{"formula": "α-Fe2O3", "sg": "R-3c", "xc": "MS2", "K0 [GPa]": 252, "measured": "bulk modulus 225 GPa (hematite (corundum), 298 K, isothermal, K' fixed at 4)"}